Q: What does DFT (PBEsol) give for a (110)-oriented film of Sc₂CuS (slab thickness of about 10 Å, surface indexed in the ordered cell)?
A: The unit cell dimension a is 3.716 angstrom, the cell length b is 10.51 angstrom, the average nearest-neighbor distance is 2.490 angstrom and the z_max − z_min of the atomic positions is 9.578 angstrom.

Q: What does DFT (PBEsol) give for the neutral point defect Asᵢ in NpAs₂ in P4/nmm, tetragonal (Np-rich environment, 24 atoms per supercell)?
A: The ΔE_f is 2.65 eV.

Q: What does DFT (PBEsol) give for K₂Mg₂Si₂O₇(101̄0) surface in P3̄1m, trigonal (13.2 Å thick layer)?
A: The electron affinity is 0.81 eV.

Task: estimate the r2SCAN meta-GGA result for CdPbP₂ in I4̄2d, tetragonal.
Answer: bulk modulus B 56 GPa

Task: estimate the DFT (PBEsol) result for the neutral point defect V(Cu) (site 3 of 3) in RuCu₃Al₈ in C222, orthorhombic (36-atom supercell).
Answer: electronic density of states near the Fermi level (within about 0.4 eV) 0.423 states/eV per atom

Task: estimate the DFT (PBEsol) result for Si substituting for Bi in CaAuBi in Cmc21 (1 in 8).
Answer: electronic density of states near the Fermi level (within about 0.4 eV) 0.149 states/eV per atom

Q: What does r2SCAN meta-GGA give for RuIr(110) surface in I4₁/amd, tetragonal (9.4 Å thick layer)?
A: The surface energy γ is 3.18 J/m2.

Q: What does DFT-LDA give for URu₂Si₂ in I4/mmm, tetragonal (remark: not the ground state)?
A: The net magnetization is 0.26 μB per atom.

Q: What does r2SCAN+SOC give for SrTiSn₃ in P6₃/mmc, hexagonal?
A: The electronic density of states near the Fermi level (within about 0.2 eV) is 0.557 states/eV per atom.

Task: estimate the vdW-DF result for the point defect Rb(Sr) in SrO₂ in Cmcm, orthorhombic (substituted fraction x = 1/12).
Answer: net spin magnetization integrated over the cell 0.967 μ_B and maximum spin magnetic moment on a single atom 0.243 μ_B

Q: What does r2SCAN meta-GGA give for the neutral point defect V(Ir) in NbIrNi₄ in F4̄3m, cubic (24-atom supercell)?
A: The mean outward displacement of first-shell atoms from the defect site is 0.000 angstrom and the largest atomic shift in the host crystal is 0.035 angstrom.

Task: estimate the r2SCAN meta-GGA result for Mn23C6 in Fm-3m (remark: doubtful).
Answer: E_form 0.05 eV per atom

Q: What does r2SCAN meta-GGA give for Sr₂CdO₃(101̄0) surface in P3̄m1, trigonal (12.3 Å thick layer)?
A: The electron affinity is 2.15 eV.

Task: estimate the DFT (PBEsol) result for RhCoP(100) surface in P4/nmm, tetragonal (3.5 Å thick layer).
Answer: vacuum work function 4.83 eV

Task: estimate the r2SCAN meta-GGA result for the point defect Bi(Hg) in HgZn₂S₃ in P2₁, monoclinic (substituted fraction x = 1/4).
Answer: unit cell dimension a 3.879 angstrom, cell length b 6.372 angstrom, c 10.81 angstrom, average distance from the dopant site to its 4 nearest neighbors 2.741 angstrom and volume change per atom 2.292 %

Task: estimate the r2SCAN meta-GGA result for the point defect Na(Sn) in stannite Cu₂CdSnS₄ (substituted fraction x = 1/4).
Answer: unit cell dimension a 5.551 angstrom, c 11.08 angstrom, average distance from the dopant site to its 4 nearest neighbors 2.610 angstrom and volume change per atom 0.639 %